| Crystal | Symmetry | Functional | Result |
|---|---|---|---|
| AgSn2SrZn | I-4m2, tetragonal | DFT (r2SCAN) | average Sr Bader charge 1.41 e; average Ag Bader charge -0.41 e; average Zn Bader charge 0.04 e; average Sn Bader charge -0.52 e |
| Al5O3N3 | Pmm2 | DFT (r2SCAN) | average Al Bader charge 2.51 e; average O Bader charge -1.72 e; average N Bader charge -2.47 e |
| RbCrCl3 | P-1 | r²SCAN+U+rVV10 | average Rb Bader charge 0.88 e; average Cr Bader charge 1.36 e; average Cl Bader charge -0.75 e |
| La10NiSb5 | Pmc21, orthorhombic | r²SCAN+rVV10 | average La Bader charge 1.08 e; average Ni Bader charge -1.81 e; average Sb Bader charge -1.80 e |
| Ca3HNaSb2 | Immm, orthorhombic | r²SCAN+rVV10 | average Na Bader charge 0.79 e; average Ca Bader charge 1.41 e; average Sb Bader charge -2.10 e; average H Bader charge -0.82 e |
| AcBr6KNa2 | R3, rhombohedral | r²SCAN+rVV10 | average K Bader charge 0.85 e; average Na Bader charge 0.88 e; average Ac Bader charge 2.18 e; average Br Bader charge -0.80 e |
| C4FeTm2 | Ibam, orthorhombic | DFT (r2SCAN) | average Tm Bader charge 1.86 e; average Fe Bader charge 0.63 e; average C Bader charge -1.09 e |
| PdCrIrO6 | P-31c | DFT (r2SCAN) | average Pd Bader charge 1.46 e; average Cr Bader charge 2.00 e; average Ir Bader charge 2.03 e; average O Bader charge -0.91 e |
| AsGeP | C2, monoclinic | r²SCAN+rVV10 | average Ge Bader charge 0.55 e; average As Bader charge -0.12 e; average P Bader charge -0.43 e |
| In2Mg5 | Ibam, orthorhombic | DFT (r2SCAN) | average Mg Bader charge 1.36 e; average In Bader charge -3.39 e |
| LaO6Sr2Ta | C2/m, monoclinic | DFT (r2SCAN) | average Sr Bader charge 1.62 e; average La Bader charge 2.10 e; average Ta Bader charge 3.01 e; average O Bader charge -1.39 e |
| CsEu2I5 | P21/c, monoclinic | r²SCAN+rVV10 | average Cs Bader charge 0.81 e; average Eu Bader charge 1.49 e; average I Bader charge -0.76 e |
| Al11FeY | C2/m, monoclinic | DFT (r2SCAN) | average Y Bader charge 1.56 e; average Fe Bader charge -2.46 e; average Al Bader charge 0.08 e |
| La3Rh2Sn4 | C2/m | DFT (r2SCAN) | average La Bader charge 1.43 e; average Rh Bader charge -0.96 e; average Sn Bader charge -0.59 e |
| Ca2Cu4Mg | I4/mcm, tetragonal | DFT (r2SCAN) | average Ca Bader charge 1.33 e; average Mg Bader charge 1.39 e; average Cu Bader charge -1.02 e |
| Ca2Ge4Nb3 | P21/c, monoclinic | DFT (r2SCAN) | average Ca Bader charge 1.30 e; average Nb Bader charge 0.80 e; average Ge Bader charge -1.25 e |
| Al2Br8Mg | C2/c, monoclinic | r²SCAN+rVV10 | average Mg Bader charge 1.71 e; average Al Bader charge 2.36 e; average Br Bader charge -0.80 e |
| BCl20Cs3Zr7 | R-3c, rhombohedral | r²SCAN+rVV10 | average Cs Bader charge 0.89 e; average Zr Bader charge 1.97 e; average B Bader charge -2.34 e; average Cl Bader charge -0.71 e |
| BaBrN3 | P21/m, monoclinic | DFT (r2SCAN) | average Ba Bader charge 1.62 e; average N Bader charge -0.28 e; average Br Bader charge -0.76 e |
| Ca2GaGe4Zn3 | P-4m2, tetragonal | DFT (r2SCAN) | average Ca Bader charge 1.43 e; average Zn Bader charge 0.04 e; average Ga Bader charge 0.11 e; average Ge Bader charge -0.77 e |
| BiLi4Rb2Sb | Pmm2, orthorhombic | r²SCAN+rVV10 | average Rb Bader charge 0.71 e; average Li Bader charge 0.85 e; average Bi Bader charge -2.39 e; average Sb Bader charge -2.44 e |
| EuLuSi4N7 | P63mc | DFT (r2SCAN) | average Eu Bader charge 1.53 e; average Lu Bader charge 2.13 e; average Si Bader charge 3.15 e; average N Bader charge -2.32 e |
| Cs2O12Te3U | R-3m, rhombohedral | DFT (r2SCAN) | average Cs Bader charge 0.91 e; average U Bader charge 2.84 e; average Te Bader charge 3.33 e; average O Bader charge -1.22 e |
| Mn2NbTa | Fm-3m, cubic | DFT (r2SCAN) | average Ta Bader charge 0.66 e; average Nb Bader charge 0.81 e; average Mn Bader charge -0.74 e |